## Ag<sub>2</sub>CaSiS<sub>4</sub> (No. 23)
r2SCAN meta-GGA results
square of the largest thickness-shear coupling factor k: 15.7 %
maximum e<sub>31</sub>,f: 0.80 C m⁻²
max. energy harvesting FoM: 4.6 GPa

## Cu2MgTiS4 (I-42m)
r2SCAN meta-GGA results
square of the largest thickness-shear coupling factor k: 0.8 %
maximum e<sub>31</sub>,f: 0.25 C m⁻²
max. energy harvesting FoM: 0.53 GPa

## ordered Hg<sub>0.5</sub>Cd<sub>0.5</sub>S (No. 31)
r²SCAN+rVV10 and r²SCAN results
square of the largest thickness-shear coupling factor k: 8.1 %
maximum e<sub>31</sub>,f: 0.71 C m⁻²
max. energy harvesting FoM: 3.9 GPa

## SrB<sub>2</sub>Se<sub>4</sub> (No. 9)
r2SCAN meta-GGA results
square of the largest thickness-shear coupling factor k: 11.0 %
maximum e<sub>31</sub>,f: 0.48 C m⁻²
max. energy harvesting FoM: 2.3 GPa

## CaFeTeO6 (P312)
r²SCAN+U and PBEsol+U results
square of the largest thickness-shear coupling factor k: 3.1 %
maximum e<sub>31</sub>,f: 0.74 C m⁻²
max. energy harvesting FoM: 3.7 GPa

## PdBaO<sub>3</sub> (No. 185)
r2SCAN meta-GGA results
square of the largest thickness-shear coupling factor k: 0.2 %
maximum e<sub>31</sub>,f: 0.17 C m⁻²
max. energy harvesting FoM: 0.15 GPa

## chalcopyrite MgSiN<sub>2</sub>
r2SCAN meta-GGA results
square of the largest thickness-shear coupling factor k: 6.2 %
maximum e<sub>31</sub>,f: 1.24 C m⁻²
max. energy harvesting FoM: 17.5 GPa

## wurtz-stannite SnMnAg<sub>2</sub>S<sub>4</sub>
r²SCAN and PBEsol+U results
square of the largest thickness-shear coupling factor k: 4.1 %
maximum e<sub>31</sub>,f: 0.39 C m⁻²
max. energy harvesting FoM: 1.7 GPa

## hexagonal GaYO<sub>3</sub> (No. 185)
r2SCAN meta-GGA results
square of the largest thickness-shear coupling factor k: 0.0 %
maximum e<sub>31</sub>,f: 0.06 C m⁻²
max. energy harvesting FoM: 0 GPa

## TlClO<sub>3</sub> (No. 160)
r2SCAN meta-GGA results
square of the largest thickness-shear coupling factor k: 5.6 %
maximum e<sub>31</sub>,f: 0.34 C m⁻²
max. energy harvesting FoM: 1.0 GPa

## SeS (No. 1)
r²SCAN+rVV10 and r²SCAN results
square of the largest thickness-shear coupling factor k: 42.2 %
maximum e<sub>31</sub>,f: 0.63 C m⁻²
max. energy harvesting FoM: 5.0 GPa

## TiMnSr<sub>2</sub>O<sub>5</sub> (No. 46)
r²SCAN+U and HSE06 results
square of the largest thickness-shear coupling factor k: 9.1 %
maximum e<sub>31</sub>,f: 2.30 C m⁻²
max. energy harvesting FoM: 11.3 GPa

## BeZnS<sub>2</sub> (No. 31)
r2SCAN meta-GGA results
square of the largest thickness-shear coupling factor k: 0.1 %
maximum e<sub>31</sub>,f: 0.07 C m⁻²
max. energy harvesting FoM: 0.07 GPa

## Gd3Y5O12 (P1)
r²SCAN and HSE06 results
square of the largest thickness-shear coupling factor k: 0.0 %
maximum e<sub>31</sub>,f: 0.01 C m⁻²
max. energy harvesting FoM: 0 GPa

## tetragonal Y2MnO2Se2 (P-4m2)
r²SCAN and HSE06 results
square of the largest thickness-shear coupling factor k: 3.6 %
maximum e<sub>31</sub>,f: 0.49 C m⁻²
max. energy harvesting FoM: 1.5 GPa

## GaHo<sub>3</sub>S<sub>6</sub> (No. 36)
r2SCAN meta-GGA results
square of the largest thickness-shear coupling factor k: 0.3 %
maximum e<sub>31</sub>,f: 0.23 C m⁻²
max. energy harvesting FoM: 0.46 GPa

## MnGa2Te3S (P1)
r²SCAN+rVV10 and PBEsol+U results
square of the largest thickness-shear coupling factor k: 0.3 %
maximum e<sub>31</sub>,f: 0.12 C m⁻²
max. energy harvesting FoM: 0.14 GPa

## Ga<sub>5</sub>As<sub>3</sub>S<sub>3</sub> (No. 25)
r2SCAN meta-GGA results
square of the largest thickness-shear coupling factor k: 1.9 %
maximum e<sub>31</sub>,f: 0.25 C m⁻²
max. energy harvesting FoM: 0.58 GPa

## MoGaMnO<sub>6</sub> (No. 102)
r²SCAN+U and HSE06 results
square of the largest thickness-shear coupling factor k: 0.2 %
maximum e<sub>31</sub>,f: 0.32 C m⁻²
max. energy harvesting FoM: 0.42 GPa

## Fe<sub>4</sub>CoZnO<sub>8</sub> (No. 216)
r²SCAN+U and HSE06 results
square of the largest thickness-shear coupling factor k: 0.0 %
maximum e<sub>31</sub>,f: 0.02 C m⁻²
max. energy harvesting FoM: 0 GPa

## WV<sub>3</sub>Se<sub>8</sub> (No. 8)
r²SCAN+U+rVV10 and PBEsol+U results
square of the largest thickness-shear coupling factor k: 3.1 %
maximum e<sub>31</sub>,f: 0.86 C m⁻²
max. energy harvesting FoM: 2.9 GPa

## Sc4O4S3 (Amm2)
r2SCAN meta-GGA results
square of the largest thickness-shear coupling factor k: 23.6 %
maximum e<sub>31</sub>,f: 2.47 C m⁻²
max. energy harvesting FoM: 18.4 GPa

## YNbRh2Sb2 (Pmn21)
r2SCAN meta-GGA results
square of the largest thickness-shear coupling factor k: 0.4 %
maximum e<sub>31</sub>,f: 0.27 C m⁻²
max. energy harvesting FoM: 0.36 GPa

## PtFeHf<sub>2</sub>Sb<sub>2</sub> (No. 122)
r2SCAN meta-GGA results
square of the largest thickness-shear coupling factor k: 0.9 %
maximum e<sub>31</sub>,f: 0.58 C m⁻²
max. energy harvesting FoM: 1.4 GPa